DFT results

Task: estimate the PW6B95-D3(BJ)//ωB97X-D3(BJ) result for the encounter complex of MoBr4 and NH3 en route to the oxidative-addition product MoH(NH2)Br4 in the gas phase (triplet spin state) (remark: not checked against measurements).
Answer: ΔH(298 K) relative to separated reactants -95.9 kJ mol⁻¹

Task: estimate the LAK on r2SCAN geometries result for an In atom (bonded to 6 O; 3.98 Å from the defect) at an O vacancy (charge +2; the missing O was bonded to 1 In, 1 Ga and 2 Zn; nearest metals Zn at 2.3 Å, In at 2.7 Å, Zn at 2.7 Å, Ga at 2.9 Å and Ga at 3.3 Å) in amorphous In-Ga-Zn oxide (In:Ga:Zn = 3:1:2) (remark: such values missed their lab check, which had only other elements; a learned potential made the glass).
Answer: ¹¹⁵In NQCC (C_Q) 305 MHz

Q: What does r2SCAN+rVV10 give for bis(dimethylamino)dimethylsilane adsorbed on clean Ru(0001) surface (lateral cell area: 1.01 nm²)?
A: The shortest adsorbate–surface N–Ru distance (N of the adsorbate, Ru of the surface) is 2.30 Å, the Δd_max(Si–N)/d0 upon adsorption is 4 % and the net QTAIM (Bader) charge of the adsorbed species is 0.05 e.

Task: estimate the r2SCAN with HSE06 band edges result for As_Si in zirconium silicate (space group I4_1/amd, tetragonal) (best-case growth conditions for incorporation, μ_As = -0.79 eV and μ_Si = -6.15 eV with the elemental standard states as zero) (remark: not checked against measurements).
Answer: energy of formation for net charge +1 with the electron chemical potential at the VBM -2.81 eV, energy of formation for net charge 0 with the electron chemical potential at the VBM 1.74 eV, energy of formation for net charge -1 with the electron chemical potential at the VBM 5.67 eV and formation energy with the Fermi level at midgap 0.42 eV

Q: What does HSE06 (partly with r2SCAN force constants) + T-matrix and Boltzmann transport give for Fe_i in carbon (space group Fd-3m, cubic) (-2 charge state, 1 × 10²⁰ defects per cm³, at 300 K within the relaxation time approximation, excluding scattering by free carriers) (remark: the same calculation in r2SCAN missed its lab check on dopants that give free carriers; from a small supercell, whose images affect the defect strongly)?
A: The frequency below which phonons carry 50% of the heat is 3.7 THz and the phonon mean-free-path threshold below which 50% of heat conduction occurs is 2300 nm.

Q: What does r²SCAN give for an O atom (bonded to 2 Ga and 1 Zn; 3.78 Å from the defect) at interstitial H (charge -1; as a hydroxyl; nearest metals Ga at 2.5 Å, In at 2.6 Å, In at 2.9 Å, Ga at 2.9 Å and In at 3.0 Å) in low-density amorphous structure of InGaZnO4 at 5.24 grams per cubic centimetre (remark: such values missed their lab check; a learned potential made the glass; metals trap two of the electrons, and in HSE06 such forms are almost never as stable as charge +1; includes a lasting rearrangement of the glass)?
A: The ¹⁷O quadrupole coupling C_Q (eQV_zz/h) is 5.38 MHz and the ηQ is 0.57.

Task: estimate the GGA-PBEsol result for a rutile-type TiO2–HfO2 superlattice with (001) interfaces (1 and 3 cation planes in turn, stress-free, space group Cmmm) (remark: not checked against measurements).
Answer: lowest Γ-point optical phonon frequency (24-atom cell, no LO-TO splitting) 51 cm^-1 and frequency of the highest zone-center optical mode (24 atoms per cell, no LO/TO splitting) 800 cm^-1

Q: What does GGA-PBEsol give for a rutile cell of 8 TiO2 formula units with 1 Ti replaced with Sr and 2 H inserted interstitially (single-domain Cm phase, lowest-energy configuration sampled, clamped at its stress-free lattice, 0 K, parent rutile axes ordered a ≤ b) (remark: the same calculation in r2SCAN+rVV10 missed its lab check; the rutile cell is partly reconstructed; functionals disagree on how polar it is; undoped rutile TiO2 comes out much too soft)?
A: The average static dielectric constant is 39.5, the a-axis static dielectric constant is 39.5, the static permittivity in the b direction is 42.7 and the static εr along c is 36.3.

Task: estimate the r2SCAN+rVV10 on rescaled rev-vdW-DF2 geometries result for Si in place of one Ni atom 1.6 Å below the Ni/Si-terminated NiSi(010) surface (axes b < a < c) (remark: the same calculation in rev-vdW-DF2 missed its lab check on pure metals; metastable, as a structure with a displaced host atom lies lower).
Answer: Si-for-Ni substitutional energy E_subst (reference states: pure solid Si, pure ferromagnetic solid Ni) 1.96 eV and energy change on moving the impurity to this site from an equivalent site 5.0 Å below the surface -0.76 eV

Q: What does r²SCAN give for a Ga atom (bonded to 4 O; 3.67 Å from the defect) at an O vacancy holding one H (charge -1; as H on metal; the missing O was bonded to 3 Ga; nearest metals Ga at 1.4 Å, In at 2.1 Å, Zn at 2.4 Å, Ga at 3.3 Å and Ga at 3.4 Å) in amorphous In-Ga-Zn-O (In:Ga:Zn = 1:3:2) (remark: such values missed their lab check; a learned potential made the glass; metals trap two of the electrons, and in HSE06 such forms are almost never as stable as charge +1)?
A: The gallium-71 quadrupolar coupling C_Q is -17.3 MHz and the ηQ is 0.70.

Q: What does r2SCAN+rVV10 give for an isolated K atom on unsupported graphene with a 21.8° tilt GB made up of five- and seven-membered rings (at the highest point of the minimum-energy path through the sheet) (remark: the spin state depends on the k-mesh)?
A: The Hirshfeld atomic spin moment, K is 0.00 Bohr magnetons and the spin moment of the whole cell (N↑ − N↓) is 0 Bohr magnetons.

Q: What does HISS + transition-state theory with r2SCAN prefactors give for hydrogen interstitial defect in a-In-Zn-O, In/Zn = 1/3 (structure 4, 153 atoms per cell) (remark: a learned potential made the glass; the activation energy is too high, to judge by measurements; the highest saddle's energy is only estimated)?
A: The log10 of the defect diffusivity in cm²/s, charge +1, 100 °C is -15.8, the log10 of the defect diffusivity in cm²/s, charge +1, 200 °C is -12.6, the log10 of the defect diffusivity in cm²/s, charge +1, 300 °C is -10.6 and the log10 of the defect diffusivity in cm²/s, charge +1, 400 °C is -9.1.